At the HSE06@PBE level, SiGe (space group C2/c) shows a calculated minimum vertical band gap of 1.210 eV.

At the DFT (PBEsol) level, N substituting for C in zinc-blende TiC (space group F-43m) (25% N) shows a lattice parameter along the a axis of 4.644 Å, an average distance from the dopant site to its 4 nearest neighbors of 1.986 Å and a change in cell volume per atom of -2.564 %.

At the hybrid DFT (HSE06) level, a sheet of Zr4S4TeSe3 (remark: doubtful) shows an E<sub>vac</sub> − E<sub>VBM</sub> of 5.86 eV.

At the DFT (PBE) level, rutile HfO2 (space group P42/mnm) shows a formation enthalpy of -3.52 eV atom⁻¹. In experiments on HfO2 (phase not stated), the formation enthalpy is -1113.7 kJ/mol.

At the SevenNet-0 (machine-learned potential) level, HfZrGe<sub>2</sub>O<sub>8</sub> (space group I-4) shows a bulk modulus of 208 GPa.

At the optB88-vdW level, a V<sub>Se</sub><sup>0</sup> center (site 8 of 8) in TaWMo<sub>2</sub>Se<sub>8</sub> (space group P3m1) (36-atom cell) shows an electronic DOS in a window of about ±0.4 eV centered on the Fermi energy of 0.258 states/eV per atom.

At the r2SCAN+rVV10 level, an As<sub>Se</sub> center in Sn<sub>3</sub>S<sub>4</sub>Se<sub>2</sub> (space group P-3m1) (1 in 8) (remark: doubtful) shows a net spin magnetisation per cell of 0.375 μ_B and a highest spin magnetic moment among all atomic sites of 0.083 μ_B.

At the EAM (force field) level, the (111) surface of Fe (space group Fm-3m) (3.9 Å film) shows a surface energy per unit area of 2.16 J/m2. Measurements on Fe (phase not stated) find a mean surface energy of 2 J/m² (solid, at elevated temperature).

At the DFT (PBEsol) level, a Sn<sub>Cu</sub><sup>0</sup> center in CuInSn<sub>2</sub>P<sub>4</sub> (space group I-4) (32-atom cell) shows an average outward relaxation of the first-neighbor shell around the defect of 0.296 Å and a largest displacement of a host atom of 0.298 Å.

According to DFT (PBE), HfSnSi<sub>2</sub>O<sub>8</sub> (space group P1) has a mean nearest-neighbour (NN) distance of tin for a coordination number of 4 of 1.959 Å.

According to DFT (PBE), the orthorhombic LaLuO<sub>3</sub>(100) surface (9.0 Å film) has an electron affinity (EA) of 2.21 eV.

At the DFT (PBE) level, ReRu3 (space group P63/mmc) shows an electronic DOS in a window of about ±0.2 eV centered on the Fermi energy of 0.724 states/eV per atom.